Simulation summary

[r2SCAN molecular dynamics] AlF3 (aluminum fluoride), F recoil, α-AlF3, 2-fold coordinated by Al, 176-atom supercell at 0 K, recoil along [-0.81 -0.19 1 0.1], 79° from the nearest bond direction, impact parameter 0.8 Å to the F atom 3.3 Å ahead, single trajectory at 35.7 eV recoil energy: time of maximum E_pot = 75.4 fs, displacement of the primary knock-on atom from its lattice site at maximum potential energy = 2.59 angstrom, d_min(Al–Al) reached in the cell = 2.73 angstrom, minimum Al–F distance reached in the cell = 1.29 angstrom, d_min(F–F) reached in the cell = 1.28 angstrom